Simulation summary

We ran optB88-vdW//rev-vdW-DF2 on CH2CHC(O)CHCHCCH_ads on molybdenum (110) (remark: the same calculation in rev-vdW-DF2 missed its lab check on binding energies) and found that its harmonic ΔG_ads at 200 °C, 10 Pa is -5.32 eV, its harmonic ΔG_ads at 300 °C, 10 Pa is -4.96 eV and its harmonic ΔG_ads at 400 °C, 10 Pa is -4.60 eV.
When atomic F on the Si-terminated MoSi2(112) surface (tetragonal phase) is calculated with rev-vdW-DF2 (remark: this method missed its lab check on binding energies), the harmonic ΔG_ads at 200 °C, 10 Pa is -4.59 eV, the harmonic ΔG_ads at 300 °C, 10 Pa is -4.38 eV and the harmonic ΔG_ads at 400 °C, 10 Pa is -4.18 eV.
We ran RPBE//rev-vdW-DF2 on BH3_ads on ruthenium (10-11) (remark: the same calculation in rev-vdW-DF2 missed its lab check on binding energies) and found that its harmonic ΔG_ads at 200 °C, 10 Pa is -1.25 eV, its harmonic ΔG_ads at 300 °C, 10 Pa is -1.00 eV and its harmonic ΔG_ads at 400 °C, 10 Pa is -0.75 eV.